* orthorhombic Ti2Al5Ag [Amm2]: PET-OMat-S (machine-learned potential) shear modulus (VRH average) 62.23 GPa, aggregate Young's modulus Y (VRH) 156.8 GPa, highest zone-center phonon frequency of the computed cell 343.2 cm^-1, enthalpy of mixing ΔH_mix from the P63/mmc end members TiAg3 and TiAl3 -45.12 meV atom⁻¹, Poisson's ratio νH in the Hill approximation 0.260, isotropic aggregate VP 6.624 km/s
* TaW2Ti [Imm2]: EAM (force field) shear modulus (VRH average) 97.40 GPa, aggregate Young's modulus Y (VRH) 252.5 GPa, Poisson's ratio νH in the Hill approximation 0.296, isotropic aggregate VP 4.773 km/s, S-wave velocity of the polycrystalline material 2.568 km/s, Debye temperature derived from elastic moduli 333.5 K
* rhombohedral BaPt3 [R-3m]: PET-OMat-S (machine-learned potential) shear modulus (VRH average) 24.45 GPa, aggregate Young's modulus Y (VRH) 65.93 GPa, elastic tensor component C11 216.2 GPa, elastic tensor component C12 88.56 GPa, elastic tensor component C13 -1.60 GPa, elastic tensor component C33 115.1 GPa
* cubic rubidium hexafluorotantalate(V) [Fm-3m]: SevenNet-l3i5 (machine-learned potential) shear modulus (VRH average) 3.14 GPa, aggregate Young's modulus Y (VRH) 8.58 GPa, elastic tensor component C11 28.59 GPa, elastic tensor component C12 1.47 GPa, elastic tensor component C44 0.39 GPa, Poisson's ratio νH in the Hill approximation 0.364
* Ti2AlSi [P4/mmm]: MACE-MPA-0 (machine-learned potential) shear modulus (VRH average) 64.62 GPa, aggregate Young's modulus Y (VRH) 167.8 GPa, elastic tensor component C11 174.5 GPa, elastic tensor component C12 110.7 GPa, elastic tensor component C13 119.6 GPa, elastic tensor component C33 206.2 GPa
* monoclinic Sn3Si5GeC3 [Cm]: SevenNet-l3i5 (machine-learned potential) shear modulus (VRH average) 34.26 GPa, aggregate Young's modulus Y (VRH) 91.56 GPa, highest zone-center phonon frequency of the computed cell 765.3 cm^-1, enthalpy of mixing ΔH_mix from the R3m end members SnGe2C and SnSi2C 25.83 meV atom⁻¹, Poisson's ratio νH in the Hill approximation 0.336, empirically estimated Vickers hardness 5.173 GPa
* MgHgO2 [R-3m]: MACE-MPA-0 (machine-learned potential) shear modulus (VRH average) 29.76 GPa, aggregate Young's modulus Y (VRH) 80.18 GPa, elastic tensor component C11 127.8 GPa, elastic tensor component C12 39.74 GPa, elastic tensor component C13 45.19 GPa, elastic tensor component C33 341.7 GPa
* tetragonal ScAl5N6 [P-4m2]: PET-OMat-S (machine-learned potential) shear modulus (VRH average) 95.39 GPa, aggregate Young's modulus Y (VRH) 242.8 GPa, elastic tensor component C11 352.4 GPa, elastic tensor component C12 45.64 GPa, elastic tensor component C13 134.3 GPa, elastic tensor component C33 271.4 GPa